First-principles data

r2SCAN meta-GGA run on W_Ru at the Σ7 (321)[-111] STGB in CsCl-type RuAl, solute concentration per unit boundary area: 1.0 nm⁻² finished: minimum W-Ru distance = 2.48 Å, minimum W-Al distance = 2.66 Å, W solute Bader net charge = -0.03 e, segregation-induced normal expansion of the grain boundary, relative to the undecorated boundary = 0.02 Å